Calculated properties

We ran r²SCAN+rVV10 on Tl2CuHgCl5 (No. 36) and found that its shortest Cu–Cl bond length is 2.24 Å, its shortest Hg–Cl bond length is 2.60 Å and its shortest Tl–Cl bond length is 3.06 Å.
When FeGeO3 (iron metagermanate) (No. 15) is calculated with r²SCAN+U, the shortest Ge–O bond length is 1.73 Å and the shortest Fe–O bond length is 2.07 Å.
We ran r²SCAN+rVV10 on La6As5P (No. 12) and found that its shortest La–P bond length is 3.05 Å and its shortest La–As bond length is 3.07 Å.
When La6GeSb2Te3 (C2/m) is calculated with r²SCAN+rVV10, the shortest La–Ge bond length is 3.06 Å, the shortest La–Sb bond length is 3.20 Å and the shortest La–Te bond length is 3.25 Å.
We ran r2SCAN meta-GGA on Ag4Zn3Al (No. 123) and found that its shortest Ag–Zn bond length is 2.72 Å and its shortest Ag–Al bond length is 2.75 Å.
We ran r²SCAN+U on Ra2CrNbO6 (No. 225) and found that its shortest Nb–O bond length is 2.02 Å, its shortest Cr–O bond length is 2.07 Å and its shortest Ra–O bond length is 2.89 Å.
We ran r2SCAN meta-GGA on PtCu15Au4 (P4/mmm) and found that its d_NN(Cu–Cu) is 2.59 Å, its shortest Pt–Cu bond length is 2.59 Å and its shortest Cu–Au bond length is 2.64 Å.
We ran r2SCAN meta-GGA on CrCoAlB2 (No. 38) and found that its d_NN(B–B) is 1.74 Å, its shortest Co–B bond length is 2.14 Å, its shortest Cr–B bond length is 2.15 Å and its shortest Al–B bond length is 2.23 Å.
We ran r2SCAN meta-GGA on AgPt3O6 (No. 65) and found that its shortest Pt–O bond length is 1.99 Å and its shortest Ag–O bond length is 2.31 Å.
We ran r2SCAN meta-GGA on double half-Heusler Ti2Ni2InSb and found that its shortest Ni–Sb bond length is 2.52 Å, its shortest Ti–Ni bond length is 2.55 Å and its shortest Ni–In bond length is 2.59 Å.
We ran r²SCAN+rVV10 on Rb2CoCrSe4 (No. 70) and found that its shortest Cr–Se bond length is 2.32 Å, its shortest Co–Se bond length is 2.36 Å and its shortest Rb–Se bond length is 3.49 Å.
We ran r2SCAN meta-GGA on Ca2AgAl7 (No. 115) and found that its d_NN(Al–Al) is 2.56 Å, its shortest Ag–Al bond length is 2.63 Å and its shortest Ca–Al bond length is 3.27 Å.
When Ti3W (Cmcm) is calculated with r2SCAN meta-GGA, the shortest Ti–W bond length is 2.69 Å and the d_NN(Ti–Ti) is 2.77 Å.
When HfCo4B (No. 191) is calculated with r2SCAN meta-GGA, the shortest Co–B bond length is 2.02 Å, the d_NN(Co–Co) is 2.38 Å, the shortest Hf–B bond length is 2.78 Å and the shortest Hf–Co bond length is 2.78 Å.
When La2Al3Sn3 (No. 47) is calculated with r2SCAN meta-GGA, the d_NN(Al–Al) is 3.09 Å, the shortest Al–Sn bond length is 3.09 Å, the d_NN(Sn–Sn) is 3.24 Å and the shortest La–Al bond length is 3.25 Å.
When Mn2PtAu4 (No. 12) is calculated with r2SCAN meta-GGA, the shortest Mn–Pt bond length is 2.75 Å, the d_NN(Au–Au) is 2.78 Å and the shortest Mn–Au bond length is 2.82 Å.
We ran r2SCAN meta-GGA on La2ZnRuO6 (P21/m) and found that its shortest Ru–O bond length is 1.94 Å, its shortest Zn–O bond length is 2.02 Å and its shortest La–O bond length is 2.33 Å.
When La2IrGe3 (No. 69) is calculated with r2SCAN meta-GGA, the shortest Ir–Ge bond length is 2.44 Å, the shortest La–Ir bond length is 3.23 Å and the shortest La–Ge bond length is 3.27 Å.
We ran r2SCAN meta-GGA on Na2PaS3 (No. 12) and found that its shortest Pa–S bond length is 2.74 Å and its shortest Na–S bond length is 2.83 Å.
When CaTi2F10 (No. 5) is calculated with r2SCAN meta-GGA, the shortest Ti–F bond length is 1.77 Å and the shortest Ca–F bond length is 2.23 Å.
We ran r²SCAN+U+rVV10 on Fr2MoI6 (No. 225) and found that its shortest Mo–I bond length is 2.83 Å and its shortest Fr–I bond length is 4.07 Å.
When Fr4OsO6 (No. 167) is calculated with r2SCAN meta-GGA, the shortest Os–O bond length is 1.86 Å and the shortest Fr–O bond length is 2.98 Å.
We ran r2SCAN meta-GGA on Ca2TiIr4Si3 (No. 115) and found that its shortest Ir–Si bond length is 2.40 Å, its shortest Ti–Ir bond length is 2.50 Å and its shortest Ca–Si bond length is 3.13 Å.
When Mg2RhAl3 (No. 166) is calculated with r2SCAN meta-GGA, the shortest Rh–Al bond length is 2.57 Å and the shortest Mg–Al bond length is 2.97 Å.